DFT results

r2SCAN and r2SCAN+rVV10 run on GaPSe3S (space group P1) (remark: signs depend on the cell's orientation) finished: r62 Pockels coefficient = -0.57 pm/V, r61 Pockels coefficient = 0.53 pm/V, r43 Pockels coefficient = -0.44 pm/V, r21 Pockels coefficient = -0.22 pm/V, r33 Pockels coefficient = 0.19 pm/V, r32 Pockels coefficient = -0.11 pm/V